Computed values

[PBEsol] orthorhombic HfTi3O8 in #71, +2.25% isotropic strain within the (001) plane: lattice constant a = 6.159 Å, lattice constant b = 6.698 Å, lattice constant c = 6.548 Å, density = 5.534 g/cm³, mean distance to the nearest neighbour = 1.981 Å, shortest distance from O to its first shell of neighbours = 1.966 Å
[PBEsol] monoclinic Be3CdO4 in #6, +3% isotropic strain within the (001) plane: lattice constant a = 4.698 Å, lattice constant b = 2.903 Å, lattice constant c = 5.747 Å, density = 4.312 g/cm³, mean distance to the nearest neighbour = 1.675 Å, shortest distance from Cd to its first shell of neighbours = 2.156 Å
[PBE] Si2GeSn in P3m1, +3% biaxial strain in the (0001) plane: lattice constant a = 4.236 Å, lattice constant c = 6.735 Å, density = 3.926 g/cm³, mean distance to the nearest neighbour = 2.517 Å, shortest distance from Ge to its first shell of neighbours = 2.452 Å, longest distance from Ge to its first shell of neighbours = 2.553 Å
[PBE] zinc-blende cadmium selenide: lattice constant a = 6.202 Å, density = 5.328 g/cm³, mean distance to the nearest neighbour = 2.686 Å [experimental value: a = 6.05 Å (β (cubic)), density = 5.66 g/cm³ (zinc blende)]
[rev-vdW-DF2] GeBi2In2Te7 in P-3m1: lattice constant a = 4.341 Å, lattice constant c = 23.48 Å, density = 6.993 g/cm³, mean distance to the nearest neighbour = 3.016 Å
[PBE] hexagonal Hf4Cr5Mn3 in #194: lattice constant a = 5.017 Å, lattice constant c = 16.04 Å
[PBE] orthorhombic Nd2MnAs2 in #63: lattice constant a = 4.300 Å, lattice constant b = 7.472 Å, lattice constant c = 14.81 Å
[PBE] trigonal HfMoN2 in #164, +1.5% isotropic strain within the (0001) plane: lattice constant a = 3.006 Å, lattice constant c = 5.752 Å, density = 11.16 g/cm³, mean distance to the nearest neighbour = 2.245 Å, shortest distance from N to its first shell of neighbours = 2.236 Å, longest distance from N to its first shell of neighbours = 2.272 Å
[PBEsol] rhombohedral Hf2Zr3N5 in #166, uniaxial strain ∥ [1-100]: -2.4%: lattice constant a = 3.145 Å, lattice constant c = 39.69 Å, density = 10.12 g/cm³, mean distance to the nearest neighbour = 2.229 Å, shortest distance from N to its first shell of neighbours = 2.209 Å, longest distance from N to its first shell of neighbours = 2.299 Å
[PBE] orthorhombic TmCrSb2Bi in #57: lattice constant a = 12.61 Å, lattice constant b = 6.294 Å, lattice constant c = 6.169 Å
[PBEsol] Co2Ni3Cu2 in Cm, -0.8% uniaxial strain along [001]: lattice constant a = 8.215 Å, lattice constant b = 2.468 Å, lattice constant c = 7.367 Å, density = 9.406 g/cm³, mean distance to the nearest neighbour = 2.426 Å, shortest distance from Cu to its first shell of neighbours = 2.457 Å
[PBEsol] ZrTa8AlC6 in P-6m2, -0.8% biaxial strain in the (0001) plane: lattice constant a = 3.087 Å, lattice constant c = 24.99 Å, density = 13.19 g/cm³, mean distance to the nearest neighbour = 2.275 Å, shortest distance from Al to its first shell of neighbours = 2.862 Å, longest distance from Al to its first shell of neighbours = 3.087 Å
[PBE] hexagonal ZrMoN2 in #187: lattice constant a = 3.658 Å, lattice constant c = 4.462 Å, density = 6.911 g/cm³, mean distance to the nearest neighbour = 2.112 Å
[PBE] NaLaZr2O6 in P4/mmm, at 4 GPa: lattice constant a = 4.071 Å, lattice constant c = 8.314 Å, density = 5.307 g/cm³, mean distance to the nearest neighbour = 2.208 Å, shortest distance from La to its first shell of neighbours = 2.720 Å, longest distance from La to its first shell of neighbours = 2.879 Å
[PBEsol] cubic AgCuNiSn in #216: lattice constant a = 6.188 Å, density = 9.779 g/cm³, mean distance to the nearest neighbour = 2.679 Å
[PBEsol] rhombohedral Co2Cu3 in #166, -1.5% isotropic strain within the (0001) plane: lattice constant a = 2.433 Å, lattice constant c = 31.38 Å, density = 9.553 g/cm³, mean distance to the nearest neighbour = 2.433 Å, shortest distance from Cu to its first shell of neighbours = 2.433 Å, longest distance from Cu to its first shell of neighbours = 2.540 Å
[PBE] rhombohedral MoNbCN in #160, at p = 9 GPa: lattice constant a = 3.110 Å, lattice constant c = 15.13 Å, density = 8.447 g/cm³, mean distance to the nearest neighbour = 2.130 Å, shortest distance from Nb to its first shell of neighbours = 2.175 Å, longest distance from Nb to its first shell of neighbours = 2.196 Å
[PBEsol] CuPt-ordered Ga2PAs: lattice constant a = 3.922 Å, lattice constant c = 19.22 Å, density = 4.772 g/cm³, mean distance to the nearest neighbour = 2.379 Å, shortest distance from As to its first shell of neighbours = 2.420 Å, longest distance from As to its first shell of neighbours = 2.447 Å
[PBE] orthorhombic Ti2N2O in #36, uniaxial strain ∥ [100]: -1.5%: lattice constant a = 9.942 Å, lattice constant b = 6.098 Å, lattice constant c = 5.494 Å, density = 2.787 g/cm³, mean distance to the nearest neighbour = 1.854 Å, shortest distance from N to its first shell of neighbours = 1.908 Å
[PBEsol] LaRu3As2 in P6/mmm, +0.8% biaxial strain in the (0001) plane: lattice constant a = 5.700 Å, lattice constant c = 3.680 Å, density = 9.495 g/cm³, mean distance to the nearest neighbour = 2.605 Å, shortest distance from La to its first shell of neighbours = 3.291 Å, longest distance from La to its first shell of neighbours = 3.680 Å
[PBEsol] hexagonal W3AlC2 in #194, uniaxial strain ∥ [0001]: -2.4%: lattice constant a = 3.058 Å, lattice constant c = 18.09 Å, density = 13.66 g/cm³, mean distance to the nearest neighbour = 2.220 Å, shortest distance from Al to its first shell of neighbours = 2.763 Å, longest distance from Al to its first shell of neighbours = 3.058 Å
[r2SCAN+D3(BJ)] Mo2SSe2Te in Cm, +2.4% uniaxial strain along [001]: lattice constant a = 26.86 Å, lattice constant b = 3.305 Å, lattice constant c = 5.887 Å, density = 6.639 g/cm³, mean distance to the nearest neighbour = 2.522 Å, shortest distance from Te to its first shell of neighbours = 2.692 Å
[PBEsol] orthorhombic Hg2MgSTe2 in #44, uniaxial strain ∥ [100]: +2%: lattice constant a = 4.556 Å, lattice constant b = 4.472 Å, lattice constant c = 18.00 Å, density = 6.453 g/cm³, mean distance to the nearest neighbour = 2.666 Å, shortest distance from Hg to its first shell of neighbours = 2.624 Å
[PBEsol] TiTa6 in R-3, +2.25% biaxial strain in the (0001) plane: lattice constant a = 12.54 Å, lattice constant c = 2.755 Å, density = 15.06 g/cm³, mean distance to the nearest neighbour = 2.755 Å, shortest distance from Ta to its first shell of neighbours = 2.755 Å, longest distance from Ta to its first shell of neighbours = 2.903 Å